First-principles data

| Compound | Symmetry | Case | Functional | Remark | Result |
|---|---|---|---|---|---|
| TiTa(100) slab | P4/nmm | 4.9 Å slab | r2SCAN+SOC | - | specific surface energy 2.11 J/m2 |
| LiAuC2 | P-6m2 | Cd_Au defect, 1 out of 12 | HSE06 | doubtful: it includes the strain energy of another functional's geometry | substitution energy E_sub 0.90 eV |
| SrNi4Ga2(101) slab | I4/mcm | 10.5 Å slab | HSE06 | doubtful: it includes the strain energy of another functional's geometry | specific surface energy 1.21 J/m2 |
| CaTl3 | Pm-3m | Tl_Ca (q = 0) defect, periodic cell with 32 atoms | HSE12s | - | density of states N(E) averaged over approximately EF ± 0.4 eV 0.452 states/eV per atom |